According to r2SCAN, CsLaMgSe3 (space group Cmcm) has an electronic band gap at the r2SCAN level without SOC of 2.97 eV.

At the r2SCAN+rVV10 level, lanthanum indium bismuth nitride (La$_4$InBiN) (space group Cmcm) shows a nitrogen 2p occupation number per atom of 3.8 and an occupied N 2p band center relative to the Fermi level of -3.34 eV.

At the r2SCAN+U level, CeCo(PO4)2 (space group C2/m) shows an E$_f$ of -2.62 eV atom⁻¹.

At the r2SCAN+rVV10 level, cesium cerium gold sulfide (CsCeAuS$_3$) (space group P2$_1$/m) shows an Au–S nearest-neighbor distance of 2.39 angstrom, a Ce–S nearest-neighbor distance of 2.62 angstrom and a Cs–S nearest-neighbor distance of 3.52 angstrom.

According to r2SCAN, lanthanum silver niobium oxide (LaAgNb$_2$O$_7$) (space group I$\bar{4}$m2) has an electric field gradient V$_{zz}$ at Nb of -4.18 ×10²¹ V/m², an EFG asymmetry (Nb) of 0.08, an unsigned quadrupole coupling constant (QCC) of Nb of 32.4 MHz and a frequency of the uppermost Nb NQR line of 5.39 MHz.

According to r2SCAN+rVV10 shifted to the HSE06 gap, rubidium yttrium neptunium selenide (Rb$_3$Y$_2$NpSe$_6$) (space group C2/m) has a long-wavelength refractive index of 2.24, a clamped-ion dielectric permittivity ε(∞) of 5.03, a real part of the complex refractive index at 589 nm of 2.43, a long-wavelength Δn of 0.164, an optical birefringence at 589 nm of 0.329 and a threshold energy for direct absorption of 1 per micrometer of 2.29 eV.

At the r2SCAN level, Ni2IrZn4 (space group I4/mmm) shows a PDOS(E$_F$) of nickel 3d orbitals per eV per atom of Ni of 0.51, a PDOS(E$_F$) of iridium 5d orbitals per eV per atom of Ir of 0.23 and a PDOS(E$_F$) of zinc 3d orbitals per eV per atom of Zn of 0.011.

At the HSE06 level, C$_9$H$_{12}$CuN$_2$O$_7$ (space group P$\bar{1}$) shows a calculated E$_g$ of 4.20 eV.

According to r2SCAN, the Mg-Zn-Ga compound MgZn$_4$Ga (space group F$\bar{4}$3m) has an electronic DOS at the Fermi energy of 0.29 per eV per atom.

At the r2SCAN+rVV10 level, Ca5Te4Se (space group Immm) shows an electric field gradient V$_{zz}$ at Se of -2.67 ×10²¹ V/m² and an EFG asymmetry (Se) of 0.11.

According to r2SCAN+rVV10, sodium yttrium neptunium selenide (Na$_4$YNp$_3$Se$_8$) (space group R$\bar{3}$m) has an average Bader volume per Na atom of 9.6 Å3, an average Bader volume per Y atom of 15.4 Å3, an average Bader volume per Np atom of 21.9 Å3 and an average Bader volume per Se atom of 37.6 Å3.

According to r2SCAN, CmAsO$_4$ (space group I4$_1$/a) has an abs(m$_s$) on Cm (SOC) of 6.33 Bohr magnetons.